According to r2SCAN+rVV10, I2 O1 Pa1 in R3m, #160 has a formation enthalpy of -2.22 eV/atom.
At the r2SCAN level, Co8 Pd1 S8 in Fm3̄m, #225 shows a formation enthalpy of -0.43 eV/atom.
According to r2SCAN+U, a random alloy of V0.75Ti2.25O5 in P-1 has a formation enthalpy of -3.06 eV/atom.
According to r2SCAN+U, a statistically disordered mixed crystal of Cr₀.₇₅Ru₀.₂₅O₂ in P4₂/mnm, #136 has a formation enthalpy of -1.88 eV/atom.
At the r2SCAN+U level, a random alloy of Y0.375Ca0.625TiO3 in Pnma shows a formation enthalpy of -3.51 eV/atom.
According to r2SCAN+U, C2/c FeSiO₃ clinopyroxene has a formation enthalpy of -2.48 eV/atom. When FeSiO3 (phase not stated) is measured, the formation enthalpy is -273.5 kcal/mol (291 K).
At the r2SCAN level, a random alloy of YGdO3 in Ia-3 shows a formation enthalpy of -3.79 eV/atom.
According to r2SCAN, a statistically disordered mixed crystal of (Ga₀.₉₇₉Dy₀.₀₂₁)₂O₃ in C2/m, #12 has a formation enthalpy of -2.12 eV/atom.
According to r2SCAN, a statistically disordered mixed crystal of Y₀.₂₅La₀.₇₅B₆ in Pm3̄m, #221 has a formation enthalpy of -0.59 eV/atom.
According to r2SCAN+rVV10, Cr1 Te3 in P2₁/c, #14 has a formation enthalpy of -0.28 eV/atom.
According to r2SCAN, O6 Ta2 Ti1 in C2/m, #12 has a formation enthalpy of -3.03 eV/atom.
According to r2SCAN, a statistically disordered mixed crystal of Sr₂Cu₀.₂₅Pd₀.₇₅O₃ in Immm, #71 has a formation enthalpy of -2.29 eV/atom.